Computed values

compound & symmetry & case & theory & remark & result \\
\hline
Ru₂CoPtNi₂Al₆ & I4mm, #107 & - & SOGGA11 & - & DOS near E$_F$ (about ±0.4 eV) 0.402 states/eV per atom; spin polarization around the Fermi energy -0.57 %; highest spin magnetic moment among all atomic sites 0.446 Bohr magnetons; mixing energy relative to RuPtNiAl$_3$ and RuCoNiAl$_3$ in the P4mm structure -8.496 meV atom⁻¹ \\
CuMgSi & P4/nmm, #129 & - & r²SCAN & without LO-TO splitting & highest Γ-point phonon frequency 331 cm⁻¹ \\
ordered Rb$_{0.8}$K$_{0.2}$H & R$\bar{3}$m, #166 & -3% biaxial strain in the (0001) plane, other dimensions held & r²SCAN & - & calculated minimum direct energy gap 3.366 eV \\
Bi$_2$SnHg & I$\bar{4}$2d, #122 & - & GGA-PBEsol & - & enthalpy of formation 0.13 eV per atom \\
ThNBr & P4/nmm, #129 & - & HSEsol & - & calculated energy gap 3.72 eV \\
RbBe2BO3F2 & R32 & - & GGA-PBEsol & - & ε(0) 5.2 \\
F & Fmmm, #69 & at 2 GPa & DFT-LDA & - & lowest ω$_{opt}$(Γ) (< 0 if imaginary) -78.07 cm⁻¹ \\
In4AlAsBi4 & R3m & - & PET-MAD-S 1.6+D3(BJ) (machine-learned potential) & - & average volume per atom 34.4 Å^3/atom \\